[r2SCAN] TiNb2Mo3 (space group No. 65), (010) biaxial strain, ε∥ = +1.5%, ε⊥ = 0: DOS within ~0.2 eV of EF = 1.099 states/eV per atom, strain energy = 9.065 meV atom⁻¹, average in-plane stress (σxx + σyy)/2 (tensile > 0) = 6.128 GPa
[LDA] FeNi (space group No. 51): DOS within ~0.2 eV of EF = 1.222 states/eV per atom, mean magnitude of the group velocity on the Fermi surface = 2.219 10⁵ m/s, spin polarization near EF = 19.04 %, maximum local spin moment = 2.071 Bohr magnetons, E_MAE (easy axis > 0) = 0.000 meV atom⁻¹, magnetocrystalline anisotropy energy per unit volume (positive values favor an easy axis) = -0.002 MJ/m³; vs experiment: Fe0.5Ni0.5 (alloy, Fm-3m): ordered moment 2.54 μB (single crystal, for Fe, 300 K, disordered, neutron scattering); FeNi (L1_0, P4/mmm): magnetic anisotropy constant 1.3 MJ/m³ (298 K)
[HSE06] YHf2Al4 (space group I4/mmm): DOS within ~0.2 eV of EF = 0.530 states/eV per atom
[r2SCAN] FeCo2Al4 (space group No. 139) (remark: doubtful): DOS within ~0.2 eV of EF = 0.222 states/eV per atom, spin polarization near EF = -39.21 %, Hill-averaged shear modulus GH = 103.7 GPa, E_VRH = 247.1 GPa, C11 = 259.2 GPa, C12 = 70.08 GPa
[r2SCAN] BaAlTe2F (space group P4/mmm): DOS within ~0.2 eV of EF = 0.212 states/eV per atom, Hill-averaged shear modulus GH = 34.90 GPa, E_VRH = 85.80 GPa, C11 = 97.52 GPa, C12 = 29.98 GPa, C13 = 30.48 GPa
[SCAN] MgAl2Ga (space group I-4m2): DOS within ~0.2 eV of EF = 0.350 states/eV per atom, mean magnitude of the group velocity on the Fermi surface = 12.74 10⁵ m/s
[AM05] BaLa2Pt (space group No. 166): DOS within ~0.2 eV of EF = 1.319 states/eV per atom, mean magnitude of the group velocity on the Fermi surface = 2.142 10⁵ m/s
[r2SCAN+D3(BJ)] Ge3S4Te2 (space group No. 156): DOS within ~0.2 eV of EF = 0.463 states/eV per atom
[v2-sregTM] Ni6ZnIn (space group No. 187): DOS within ~0.2 eV of EF = 0.916 states/eV per atom, spin polarization near EF = -62.12 %, maximum local spin moment = 0.385 Bohr magnetons
[HSE06] gold (space group No. 229): DOS within ~0.2 eV of EF = 0.232 states/eV per atom, mean magnitude of the group velocity on the Fermi surface = 16.98 10⁵ m/s
[rSCAN] AgCu2Al (space group No. 6), ε_[010] = +2.4%, uniaxial: DOS within ~0.2 eV of EF = 0.261 states/eV per atom
[OFR2] Sr2Pt4AgSb3 (space group No. 115), ε_[001] = -3%, uniaxial (remark: doubtful): DOS within ~0.2 eV of EF = 0.368 states/eV per atom
[HSE06] Ir3Ni3Ge2Si2 (space group No. 8): DOS within ~0.2 eV of EF = 0.398 states/eV per atom
[r2SCAN] ScNi2Pt2Au (space group Imm2), +0.8% biaxial strain in the (001) plane: DOS within ~0.2 eV of EF = 0.728 states/eV per atom, strain energy = 1.550 meV atom⁻¹, average in-plane stress (σxx + σyy)/2 (tensile > 0) = 2.132 GPa
[HSE06] TaNbRh6 (space group P4/mmm), -3% biaxial strain in the (001) plane: DOS within ~0.2 eV of EF = 0.323 states/eV per atom
[r2SCAN] Ba2Ag4CuGe3 (space group No. 115), (001) biaxial strain, ε∥ = +1.5%, ε⊥ = 0 (remark: doubtful): DOS within ~0.2 eV of EF = 0.407 states/eV per atom
[PBEsol] Fe2Co4Si3Ge (space group No. 25), ε_[001] = -2%, uniaxial: DOS within ~0.2 eV of EF = 0.765 states/eV per atom, spin polarization near EF = -29.25 %, maximum local spin moment = 1.955 Bohr magnetons, strain energy = 4.753 meV atom⁻¹, axial stress under uniaxial loading (tensile positive) = -6.166 GPa
[PBEsol] IrCo3Pt (space group No. 160) (remark: doubtful): DOS within ~0.2 eV of EF = 1.250 states/eV per atom
[HSE06] BaCuTe2 (space group No. 129): DOS within ~0.2 eV of EF = 0.165 states/eV per atom
[r2SCAN] Cd3Sn2Se2Te3 (space group No. 12): DOS within ~0.2 eV of EF = 0.109 states/eV per atom
[PBEsol] CoTi3Cu4 (space group No. 99): DOS within ~0.2 eV of EF = 1.033 states/eV per atom
[WC] MnOs6Ga (space group No. 187): DOS within ~0.2 eV of EF = 1.052 states/eV per atom
[LDA] Pd3Al (space group No. 194): DOS within ~0.2 eV of EF = 0.835 states/eV per atom
[AM05] V2W2C3 (space group No. 12): DOS within ~0.2 eV of EF = 0.519 states/eV per atom
[r2SCAN] Sr4Zn (space group No. 139): DOS within ~0.2 eV of EF = 0.968 states/eV per atom
[PBEsol] Ta3TiV2Pt2 (space group No. 107): DOS within ~0.2 eV of EF = 0.882 states/eV per atom, Hill-averaged shear modulus GH = 61.61 GPa, E_VRH = 169.2 GPa, C11 = 313.8 GPa, C12 = 165.9 GPa, C13 = 181.6 GPa
[r2SCAN] Sc4PtCdAlGa (space group No. 160), cell parameters taken from Sc4PtZnAlGa: DOS within ~0.2 eV of EF = 0.446 states/eV per atom
[r2SCAN] CoNi2InSb (space group No. 156): DOS within ~0.2 eV of EF = 0.731 states/eV per atom, Hill-averaged shear modulus GH = 56.07 GPa, E_VRH = 148.7 GPa, C11 = 234.3 GPa, C12 = 146.1 GPa, C13 = 72.30 GPa
[HSE06] Y5NiSe4 (space group No. 87): DOS within ~0.2 eV of EF = 0.538 states/eV per atom
[HSEsol] Pd3Cu2In2 (space group No. 166): DOS within ~0.2 eV of EF = 0.278 states/eV per atom
[r2SCAN+SOC] VPt4Si5 (space group No. 156): DOS within ~0.2 eV of EF = 0.342 states/eV per atom
[PBEsol] ScNiAl2 (space group No. 63), ε_[100] = +2.4%, uniaxial: DOS within ~0.2 eV of EF = 0.469 states/eV per atom, strain energy = 3.826 meV atom⁻¹, axial stress under uniaxial loading (tensile positive) = 3.311 GPa